First-principles data

P4/mmm TaRu(111) on P63/mmc Ru(10-10)
functional: r2SCAN+rVV10
work of separation per unit area: 5.22 J m-2
minimum interfacial distance: 2.45 Å
contact potential difference: -0.297 eV

Fd$\bar{3}$m Si(110)/I4/mmm OsAl$_{2}$(101) interface
functional: r2SCAN+rVV10
work of separation per unit area: 2.98 J m-2
minimum interfacial distance: 2.32 Å
dipole-induced potential shift at the interface: 0.649 eV